Simulation summary

Compound & Space group & System & Functional & Result \\
\hline
Ba1 In4 La1 & P6₃/mmc & treated as non-magnetic & r2SCAN & density 6.22 g/cm³; cohesive energy 3.23 eV/atom; states at Fermi level 0.419 per eV per atom \\
BaP2N4 & Ima2 & - & r2SCAN & density 4.55 g/cm³; energy above competing phases -173 meV/atom; cohesive energy 5.04 eV/atom \\
Cr2 O1 Se2 & I4/mmm & - & r2SCAN+rVV10 & density 5.20 g/cm³; cohesive energy 4.42 eV/atom \\
Eu1 In2 & P6̄m2 & - & PBE & density 7.41 g/cm³; energy above competing phases 30 meV/atom; cohesive energy 2.66 eV/atom; states at Fermi level 0.63 per eV per atom \\
K1 Sb1 Se1 Te1 & Pm & - & r2SCAN+rVV10 & density 4.58 g/cm³; energy above competing phases 12 meV/atom; cohesive energy 2.93 eV/atom \\
Ag1 K1 S1 & Cmcm & - & PBE & density 3.50 g/cm³; energy above competing phases 38 meV/atom; cohesive energy 2.84 eV/atom \\
Ca1 Co2 N2 & Immm & - & r2SCAN & density 5.07 g/cm³; energy above competing phases 211 meV/atom; cohesive energy 4.44 eV/atom; states at Fermi level 0.52 per eV per atom \\
N2 O7 S5 & P1 & - & r2SCAN+D4 & density 2.18 g/cm³ \\
CaCdSb2 & P21/m & - & r2SCAN+rVV10 & density 6.04 g/cm³; energy above competing phases 19 meV/atom; cohesive energy 2.91 eV/atom; states at Fermi level 0.10 per eV per atom \\
Ba5 I4 Te3 & C2/m & - & r2SCAN & density 4.51 g/cm³; cohesive energy 3.85 eV/atom \\
Ag2BaO2 & I41/amd & - & PBE & density 6.64 g/cm³; energy above competing phases 6 meV/atom; cohesive energy 3.78 eV/atom \\
BeB2C2 & Pmmn & - & r2SCAN+rVV10 & density 2.34 g/cm³; energy above competing phases 4 meV/atom; cohesive energy 6.53 eV/atom \\
Co2 Se2 Y3 & R3̄m & - & LDA & density 6.50 g/cm³; states at Fermi level 0.64 per eV per atom \\
LiSb(BO3)2 & R-3 & - & r2SCAN & density 4.27 g/cm³; energy above competing phases 1 meV/atom; cohesive energy 5.57 eV/atom \\
MnNi3 & P63/mmc & - & r2SCAN & density 8.59 g/cm³; energy above competing phases 19 meV/atom; cohesive energy 4.48 eV/atom; states at Fermi level 0.50 per eV per atom \\
WSeS (tungsten sulfoselenide) & R3m & - & vdW-DF-cx & density 8.67 g/cm³ \\
B4 Ir3 La2 Os2 & Fmmm & - & PBE & density 13.18 g/cm³; cohesive energy 7.16 eV/atom; states at Fermi level 0.50 per eV per atom \\
K1 Te2 Tl1 & I4̄ & - & r2SCAN+rVV10 & density 6.13 g/cm³; cohesive energy 2.72 eV/atom; states at Fermi level 0.261 per eV per atom \\
Ag2 Fe1 K1 O8 V2 & P3̄ & - & r2SCAN & density 4.77 g/cm³; energy above competing phases -1 meV/atom; cohesive energy 5.00 eV/atom \\
Au2 Cs2 Se3 & C2/c & - & PBE & density 5.68 g/cm³; energy above competing phases 1 meV/atom; cohesive energy 2.89 eV/atom \\
BeNi2OF4 & I41/amd & - & r2SCAN+U & density 4.11 g/cm³; energy above competing phases 108 meV/atom \\
F6 Ir1 Ru1 & R3̄ & - & r2SCAN & density 6.94 g/cm³; energy above competing phases 20 meV/atom; cohesive energy 4.03 eV/atom \\
Cl6 Mn1 Pb1 & R3̄ & - & r2SCAN+U & density 3.90 g/cm³ \\
NiCrF6 & Pn-3 & - & r2SCAN+U & density 3.79 g/cm³; energy above competing phases 12 meV/atom \\